Calculated properties

- Zn5S4Se(100) slab (space group Imm2), 5.7 Å thick: PET-MAD-S 1.6 (machine-learned potential) surface energy 0.55 J/m2
- ZrGeO4 (space group Cmmm), (010) surface, 13.4 Å film: MACE-MPA-0 (machine-learned potential) surface energy 0.87 J/m2
- InBP2(11-20) slab (space group P3m1), 7.2 Å thick: GGA-PBEsol surface energy 0.16 J/m2
- zinc blende InN(110) slab, 3.5 Å thick: PET-OMAD-S (machine-learned potential) surface energy 1.23 J/m2